Calculated properties

Calculations on HNMe2 adsorbed on α-cristobalite SiO2(101) with 4.9 Cl per nm² (intact molecule, surface coverage 0.61 nm^-2) with r2SCAN+rVV10 (remark: not checked against measurements) yield an adsorption energy, negative when adsorption is favourable of -0.34 eV. Calculations on Si2Cl6 adsorbed on Ni-terminated δ-Ni2Si(100) (axes b < a < c) precovered with 22.9 Ni per nm² (1.05 nm² surface supercell) with r2SCAN+rVV10//rev-vdW-DF2 (remark: the same calculation in rev-vdW-DF2 missed its lab check on clean surfaces; may include the slab's own magnetism) yield a surface binding energy of the adsorbate, E_b (negative if bound) of -1.54 eV and an adsorption energy difference from the bare surface (positive if weaker) of -0.20 eV. With ωB97M-V//r2SCAN+rVV10, we obtain for MoCl5/hydroxylated m-HfO2(001), bridging OH density 7.6 nm⁻² (intact molecule, surface coverage 0.95 nm^-2) (remark: not checked against measurements; at best metastable, as a reacted form is lower in r2SCAN+rVV10) an adsorption energy, negative when adsorption is favourable of -2.38 eV. Calculations on NO adsorbed on a Ru(0001) slab already carrying 1.9 chd per nm² (1.59 nm² cell, chd: 1,3-cyclohexadiene) with r2SCAN+rVV10//rev-vdW-DF2 (remark: the same calculation in rev-vdW-DF2 missed its lab check on clean surfaces) yield a surface binding energy of the adsorbate, E_b (negative if bound) of -3.10 eV. Calculations on HNMe2 adsorbed on hydroxylated α-Al2O3(0001), with 5.1 terminal OH and 5.1 bridging OH per nm² (intact molecule, surface coverage 0.73 nm^-2) with r2SCAN+rVV10 (remark: not checked against measurements; at best metastable, as a reacted form is lower in r2SCAN+rVV10; a bond of the surface opens) yield an adsorption energy, negative when adsorption is favourable of -1.39 eV. Calculations on adsorbed CH3C(CH2)NCH2 on Ni–Si-terminated NiSi(010) (lattice constants ordered b < a < c) with rev-vdW-DF2 (remark: this method missed its lab check) yield a surface binding energy of the adsorbate, E_b (negative if bound) of -3.47 eV and a formation energy (gas-phase references: CH4, NH3, H2) of 2.04 eV. With RPBE//rev-vdW-DF2, we obtain for H2O adsorbed on Ir(111) precovered with 2.9 CH2CHCH2 per nm² (1.03 nm² cell) (remark: the same calculation in rev-vdW-DF2 missed its lab check on clean surfaces) a surface binding energy of the adsorbate, E_b (negative if bound) of 0.06 eV. With r2SCAN+rVV10//rev-vdW-DF2, we obtain for N(CH3)2-precovered Mo(110) (4.5 N(CH3)2 per nm²) with adsorbed NO (1.12 nm² surface supercell) (remark: the same calculation in rev-vdW-DF2 missed its lab check on clean surfaces; the layer rearranges into a higher form than its reference, and a lower one may exist) a surface binding energy of the adsorbate, E_b (negative if bound) of -3.69 eV and an adsorption energy difference from the bare surface (positive if weaker) of 0.27 eV. With RPBE//rev-vdW-DF2, we obtain for Rh(211) precovered with 5.6 CH3/nm² and bearing adsorbed Rh(C2H4)2(acac) (1.78 nm² cell, acac: acetylacetonate) (remark: the same calculation in rev-vdW-DF2 missed its lab check on clean surfaces) a surface binding energy of the adsorbate, E_b (negative if bound) of 2.84 eV. Calculations on Ru(CO)4 adsorbed on CsCl-type RuSi(110), Ru/Si termination, Cl precoverage 5.1 nm⁻² (0.97 nm² surface supercell) with RPBE//rev-vdW-DF2 (remark: the same calculation in rev-vdW-DF2 missed its lab check on clean surfaces; the layer rearranges into a higher form than its reference, and a lower one may exist) yield a surface binding energy of the adsorbate, E_b (negative if bound) of -1.20 eV. Calculations on CO2 adsorbed on fluorinated bixbyite Y2O3(111) with 3.1 bridging F per nm² (intact molecule, surface coverage 0.52 nm^-2) with ωB97M-V//r2SCAN+rVV10 (remark: not checked against measurements) yield an adsorption energy, negative when adsorption is favourable of -1.34 eV. With r2SCAN+rVV10//rev-vdW-DF2, we obtain for HCl adsorbed on Cl-precovered (9.9 nm⁻²) Si-terminated CoSi2(111) (1.12 nm² surface supercell) (remark: the same calculation in rev-vdW-DF2 missed its lab check on clean surfaces; the surface itself rearranges; the layer rearranges into a lower form than its reference; the layer has a lower arrangement that the search missed; may include a further rebuilding of the surface) a surface binding energy of the adsorbate, E_b (negative if bound) of -0.26 eV and an adsorption energy difference from the bare surface (positive if weaker) of -0.04 eV.